Simulation summary

| Compound | Space group | Functional | Density of states within about 0.2 eV of the Fermi energy [states/eV per atom] | Average band velocity magnitude at E<sub>F</sub> [10⁵ m/s] |
|---|---|---|---|---|
| PtNiTe<sub>2</sub> | No. 160 | PBEsol | 0.501 | 6.984 |